Computed values

compound  space group  system  method  remark  result
Co1 Sc1 Si2 Ta1  C2/m, monoclinic  +2% isotropic strain within the (010) plane  r2SCAN  -  density of states within about 0.2 eV of the Fermi level 0.654 states/eV per atom; energy relative to the unstrained cell 10.63 meV/atom; mean in-plane stress, positive in tension 5.398 GPa
Hf1 Ni1 Ru1 V1  P4mm, tetragonal  lattice fixed to that of HfTiRuNi  r2SCAN  -  density of states within about 0.2 eV of the Fermi level 0.787 states/eV per atom; mean Fermi velocity 2.674 10⁵ m/s; spin polarisation near the Fermi level 9.51 %; largest spin moment on one atom 1.544 μB
Co1 In6  P4/mmm, tetragonal  uniaxial strain ε = -2% along [100]  HISS  -  density of states within about 0.2 eV of the Fermi level 0.453 states/eV per atom; energy relative to the unstrained cell 1.755 meV/atom; uniaxial stress, positive in tension -0.909 GPa
Al2 Mo3  P4/mbm, tetragonal  pressurized to 10 GPa  MS-PBEl  -  density of states within about 0.2 eV of the Fermi level 0.738 states/eV per atom
Ca3 Y1  Cmmm, orthorhombic  -  optPBE-vdW  -  density of states within about 0.2 eV of the Fermi level 1.794 states/eV per atom; mean Fermi velocity 1.601 10⁵ m/s; energy relative to the P4/nmm structure 53.27 meV/atom
Ru5 V1  Cmmm, orthorhombic  -  LDA  -  density of states within about 0.2 eV of the Fermi level 1.099 states/eV per atom
Ti5NbC2  Pm  -  AM05  -  density of states within about 0.2 eV of the Fermi level 0.738 states/eV per atom
Ce2CuRuSi2  P-4m2  -  PBEsol  doubtful  density of states within about 0.2 eV of the Fermi level 2.323 states/eV per atom
TiTa4  Fmmm  -  rMS-RPBEl  -  density of states within about 0.2 eV of the Fermi level 1.526 states/eV per atom
PdCu2Ag  P4/mmm  -  PBEsol  -  density of states within about 0.2 eV of the Fermi level 0.289 states/eV per atom; mean Fermi velocity 8.246 10⁵ m/s; shear modulus (Hill average) 50.52 GPa; Young's modulus (Hill average) 137.3 GPa; elastic constant C11 224.2 GPa; elastic constant C12 115.7 GPa
Hf4CO  Cmmm  -  MS-B86bl  -  density of states within about 0.2 eV of the Fermi level 0.445 states/eV per atom
Ca2 O4 Ta1  I4/mmm, tetragonal  lattice fixed to that of Sr₂TaO₄  PBEsol  -  density of states within about 0.2 eV of the Fermi level 0.415 states/eV per atom
Sc4SeTe5  Imm2  -  PBEsol  -  density of states within about 0.2 eV of the Fermi level 0.499 states/eV per atom
Ir1 Mn1 Zr1  Imma, orthorhombic  -0.75% isotropic strain within the (001) plane  PBEsol  -  density of states within about 0.2 eV of the Fermi level 0.974 states/eV per atom; largest spin moment on one atom 2.097 μB; energy relative to the unstrained cell 1.949 meV/atom; mean in-plane stress, positive in tension -2.620 GPa
AlRh  C2/m  on the lattice of AlCu  SG4  -  density of states within about 0.2 eV of the Fermi level 0.519 states/eV per atom
F6 Na1 Rb2 Zn1  I4/mmm, tetragonal  lattice fixed to that of K₂NaZnF₆  LDA  -  density of states within about 0.2 eV of the Fermi level 0.834 states/eV per atom
Ge6SiC  P3m1  -3.6% biaxial strain in the (0001) plane  TPSS  -  density of states within about 0.2 eV of the Fermi level 0.092 states/eV per atom
As4 Bi5 Te1  Immm, orthorhombic  -  LDA  -  density of states within about 0.2 eV of the Fermi level 0.362 states/eV per atom
Ni1 Zr4  I4/mmm, tetragonal  -  PBEsol  -  density of states within about 0.2 eV of the Fermi level 1.036 states/eV per atom
Ba1 Sn5  P6/mmm, hexagonal  -  r2SCAN+rVV10  doubtful  density of states within about 0.2 eV of the Fermi level 0.389 states/eV per atom
Cu2 In3 Ti3  P-62m, hexagonal  +1.6% biaxial strain in (0001), no Poisson relaxation  PBEsol  -  density of states within about 0.2 eV of the Fermi level 0.910 states/eV per atom; spin polarisation near the Fermi level -5.53 %; largest spin moment on one atom 0.041 μB; energy relative to the unstrained cell 6.456 meV/atom; mean in-plane stress, positive in tension 3.885 GPa
Ag1 As2 Ca2 Hg1  P-6m2, hexagonal  -  HSE06  -  density of states within about 0.2 eV of the Fermi level 0.187 states/eV per atom
white tin (Sn)  -  +2.4% strain along the [001] axis, no transverse cell relaxation  r2SCAN  -  density of states within about 0.2 eV of the Fermi level 0.454 states/eV per atom; mean Fermi velocity 12.80 10⁵ m/s; uniaxial stress, positive in tension 1.817 GPa
Pd1 Te5  C2/m, monoclinic  +2% isotropic strain within the (001) plane  r2SCAN  -  density of states within about 0.2 eV of the Fermi level 0.126 states/eV per atom; energy relative to the unstrained cell 3.640 meV/atom; mean in-plane stress, positive in tension 0.989 GPa
As3 Ga2 In2 N1  P3m1, trigonal  -  HSE06  -  density of states within about 0.2 eV of the Fermi level 0.086 states/eV per atom
Ga1 Hf1 Mn1 Pd1  F-43m, cubic  -  HSE06  -  density of states within about 0.2 eV of the Fermi level 0.050 states/eV per atom; shear modulus (Hill average) 94.16 GPa; Young's modulus (Hill average) 238.7 GPa; elastic constant C11 270.6 GPa; elastic constant C12 121.2 GPa; elastic constant C44 109.9 GPa
Pb1 Ru1 Sn1  Ima2, orthorhombic  -  PBEsol+SOC  -  density of states within about 0.2 eV of the Fermi level 0.783 states/eV per atom
LaNiO2  P4/mmm  at 15 GPa  LAK  -  density of states within about 0.2 eV of the Fermi level 0.120 states/eV per atom; spin polarisation near the Fermi level 57.14 %; largest spin moment on one atom 0.972 μB
ZrTi2PdSi4  Pm  +2.4% biaxial strain in the (010) plane, other dimensions held  PBEsol  -  density of states within about 0.2 eV of the Fermi level 0.464 states/eV per atom; energy relative to the unstrained cell 16.22 meV/atom; mean in-plane stress, positive in tension 6.879 GPa
MoCo2Ti  P4/mmm  at 10 GPa  LDA  -  density of states within about 0.2 eV of the Fermi level 1.141 states/eV per atom; mean Fermi velocity 3.523 10⁵ m/s
Sn1 Ti1  I4/mmm, tetragonal  -  WC  -  density of states within about 0.2 eV of the Fermi level 0.958 states/eV per atom; mean Fermi velocity 3.234 10⁵ m/s
Al3 Ru1  P6₃/mmc, hexagonal  -  WC  -  density of states within about 0.2 eV of the Fermi level 0.262 states/eV per atom